First-principles data

Within DFT-PBEsol, Ga4PbSi [R3m] (-2% uniaxial strain along [0001]) is found to have a density of states within about 0.2 eV of the Fermi energy of 0.420 states/eV per atom, an energy difference ΔE with respect to the unstrained lattice of 0.661 meV atom⁻¹ and a tension-positive uniaxial stress of -0.454 GPa.
Within DFT-PBEsol, InGaNSb [R3m] (biaxially strained by +0.8% in the (10-10) plane) is found to have a density of states within about 0.2 eV of the Fermi energy of 0.240 states/eV per atom and a direction-averaged in-plane stress σip (positive for tension) of 0.772 GPa.
ZrNb5 [P2/m] was studied in DFT-PBE, where its density of states within about 0.2 eV of the Fermi energy equals 1.500 states/eV per atom.
Within DFT-PBEsol, NbW2VSi5 [Cm] is found to have a density of states within about 0.2 eV of the Fermi energy of 0.325 states/eV per atom.